Simulation summary

Formula & Space group & Functional & Result \\
\hline
SbTe$_{3}$Se$_{2}$ & Pm & r²SCAN & mean nearest-neighbour (NN) distance of tellurium for a coordination number of 6 3.190 Å; mean nearest-neighbour (NN) distance of selenium for a coordination number of 6 3.193 Å \\
Mg$_{5}$CdTeS$_{2}$Se$_{3}$ & Pmm2 & HSE06 & mean nearest-neighbour (NN) distance of tellurium for a coordination number of 6 2.857 Å \\
Ca$_{4}$MgTe$_{3}$S$_{2}$ & Imm2 & HSE06 & mean nearest-neighbour (NN) distance of tellurium for a coordination number of 6 3.083 Å \\
Na$_{2}$LaBiTeS$_{3}$ & Pm & r²SCAN & mean nearest-neighbour (NN) distance of tellurium for a coordination number of 6 3.139 Å; mean nearest-neighbour (NN) distance of sulfur for a coordination number of 6 2.969 Å \\
Ba$_{2}$SrPbTe$_{2}$S$_{2}$ & P2/m & r²SCAN & mean nearest-neighbour (NN) distance of tellurium for a coordination number of 6 3.285 Å; mean nearest-neighbour (NN) distance of sulfur for a coordination number of 6 3.284 Å \\
NaSr2AcTe4 & P2/m & HSE06 & mean nearest-neighbour (NN) distance of tellurium for a coordination number of 6 3.338 Å \\
SbTe$_{5}$ & P2/m & r²SCAN & mean nearest-neighbour (NN) distance of tellurium for a coordination number of 6 3.268 Å \\
ordered SrTe$_{0.8}$Se$_{0.2}$ & C2/m & PBEsol & mean nearest-neighbour (NN) distance of tellurium for a coordination number of 6 3.287 Å \\
ordered Sn$_{0.4}$Ge$_{0.6}$Se$_{0.4}$Te$_{0.4}$S$_{0.2}$ & Cm & PBEsol & mean nearest-neighbour (NN) distance of tellurium for a coordination number of 6 3.009 Å; mean nearest-neighbour (NN) distance of sulfur for a coordination number of 6 2.862 Å \\
SrCaSn2Te4 & P2/m & r²SCAN & mean nearest-neighbour (NN) distance of tellurium for a coordination number of 6 3.247 Å \\
TeSe3O12 & P2 & r²SCAN & mean nearest-neighbour (NN) distance of tellurium for a coordination number of 6 1.939 Å; mean nearest-neighbour (NN) distance of selenium for a coordination number of 6 1.819 Å \\
ordered Sr$_{0.25}$Ca$_{0.75}$Te$_{0.25}$S$_{0.75}$ & Amm2 & r²SCAN & mean nearest-neighbour (NN) distance of tellurium for a coordination number of 6 3.083 Å \\
Ca2SnTe2Se & C2/m & HSE06 & mean nearest-neighbour (NN) distance of tellurium for a coordination number of 6 3.166 Å; mean nearest-neighbour (NN) distance of selenium for a coordination number of 6 3.078 Å \\
SrCa$_{2}$TeSe$_{2}$ & Cm & HSE06 & mean nearest-neighbour (NN) distance of tellurium for a coordination number of 6 3.151 Å; mean nearest-neighbour (NN) distance of selenium for a coordination number of 6 3.080 Å \\
Na2LaBiTe3S & Pm & r²SCAN & mean nearest-neighbour (NN) distance of tellurium for a coordination number of 6 3.230 Å; mean nearest-neighbour (NN) distance of sulfur for a coordination number of 6 3.033 Å \\
ordered Y$_{3}$GeTe$_{0.5}$Se$_{1.5}$ & C2 & r²SCAN & mean nearest-neighbour (NN) distance of tellurium for a coordination number of 6 3.054 Å; mean nearest-neighbour (NN) distance of selenium for a coordination number of 6 2.959 Å \\